Calculated properties

Formula, System, Theory, Remark, Interlayer spacing at the V (bottom)/Ir (top) interface [Å], Shortest V–Ir bond length at the V(bottom)/Ir(top) interface [Å]
the bcc V(110) / fcc Ir(111) junction, "listed from the bottom up, matched at 15:14 surface cells, strained by up to 1.8%, close-packed rows parallel", r2SCAN meta-GGA, an idealized interface, 2.13, 2.49